With HSE06, we obtain for Bi3Ca2Cd2K4Sb in No. 42 an average distance between Bi and its 4 nearest neighbours of 3.132 angstrom.

With PBEsol, we obtain for zinc tin bismuth arsenide (Zn2Sn2Bi3As) in No. 5 an average distance between Bi and its 4 nearest neighbours of 2.815 angstrom.

With r2SCAN, we obtain for AsBi2Ga4In2P3 in No. 5 an average distance between Bi and its 4 nearest neighbours of 2.752 angstrom.

With HSE06, we obtain for K2CaCdBiSb in I212121 an average distance between Bi and its 4 nearest neighbours of 3.131 angstrom.

Calculations on Al5As2BiSe3 in No. 25 with HSE06 yield an average distance between Bi and its 4 nearest neighbours of 2.673 angstrom.

Calculations on AsBi2PSn2Zn2 in No. 1 with PBEsol yield an average distance between Bi and its 4 nearest neighbours of 2.811 angstrom.

Calculations on ScBiO3 in Cc with PBEsol yield an average distance between Bi and its 4 nearest neighbours of 2.278 angstrom.